{"compound": "orthorhombic BaTiO3(100)", "space_group": "Amm2, #38", "system": "a half layer of BaO termination above TiO2", "method": "r²SCAN", "specific surface energy [J/m²]": 1.24}
{"compound": "BaSr2SnO", "space_group": "P4/mmm", "system": "(110) surface, ending in half a plane of Sr over BaSnO", "method": "r²SCAN+rVV10", "workfunction [eV]": 1.95}
{"compound": "H-type La2Si2O7(001)", "space_group": "P-1, #2", "system": "O termination above LaO3, from the bulk band edges", "method": "HSE06", "conduction band minimum below the vacuum level [eV]": 0.54}
{"compound": "Sm3Ir", "space_group": "Pnma", "system": "(001) surface, ending in Ir over Sm", "method": "r²SCAN", "directionally averaged tensile surface stress [N/m]": -0.3}